We ran ωB97M-V//ωB97X-D3(BJ) on gaseous Ru(EtCp)Et⁻ (doublet, anion of: ethyl(ethylcyclopentadienyl)ruthenium) and found that its Eel(quartet) − Eel(doublet) is 0.57 eV.
When gaseous Ru(PhEt)⁺ (doublet, cation of: (ethylbenzene)ruthenium) is calculated with PBE0-D3(BJ)//ωB97X-D3(BJ), the Eel(quartet) − Eel(doublet) is 0.41 eV.
We ran ωB97M-V//ωB97X-D3(BJ) on gaseous RhCl2(OH)⁺ (doublet, cation of: dichloro(hydroxo)rhodium) and found that its Eel(quartet) − Eel(doublet) is 0.27 eV.
We ran ωB97M-V//ωB97X-D3(BJ) on gaseous Zr(OH) (name: hydroxozirconium) and found that its Eel(quartet) − Eel(doublet) is 0.33 eV.
When gaseous Ti(OtBu)2⁻ (doublet, anion of: bis(tert-butoxo)titanium) is calculated with PBE0-D3(BJ)//ωB97X-D3(BJ), the Eel(quartet) − Eel(doublet) is 0.38 eV.
We ran ωB97M-V//ωB97X-D3(BJ) on gaseous Mo(CO)3(PF3)⁺ (doublet, cation of: tricarbonyl(trifluorophosphine)molybdenum) and found that its Eel(quartet) − Eel(doublet) is 0.26 eV.
We ran PBE0-D3(BJ)//ωB97X-D3(BJ) on gaseous Ru(CO)(PMe3)⁻ (doublet, anion of: carbonyl(trimethylphosphine)ruthenium) and found that its Eel(quartet) − Eel(doublet) is 0.29 eV.
We ran PBE0-D3(BJ)//ωB97X-D3(BJ) on gaseous Ru(NMe2)2⁺ (doublet, cation of: bis(dimethylamido)ruthenium) and found that its Eel(quartet) − Eel(doublet) is 0.18 eV.
We ran PBE0-D3(BJ)//ωB97X-D3(BJ) on gaseous Ru(MeCp)H⁻ (doublet, anion of: hydrido(methylcyclopentadienyl)ruthenium) (remark: a ground state's spin is unsure) and found that its Eel(quartet) − Eel(doublet) is 0.12 eV.
We ran B2GP-PLYP-D3(BJ)//ωB97X-D3(BJ) on gaseous ZrMe (name: methylzirconium) (remark: a ground state's spin is unsure; spin-contaminated) and found that its Eel(quartet) − Eel(doublet) is 0.08 eV.
When gaseous Nb(NtBu)(NEt2)⁻ (doublet, anion of: (tert-butylimido)(diethylamido)niobium) is calculated with B2GP-PLYP-D3(BJ)//ωB97X-D3(BJ) (remark: a ground state's spin is unsure), the Eel(quartet) − Eel(doublet) is 0.01 eV.
When gaseous RuCl3Br⁺ (doublet, cation of: bromotrichlororuthenium) is calculated with ωB97M-V//ωB97X-D3(BJ), the Eel(quartet) − Eel(doublet) is 0.33 eV.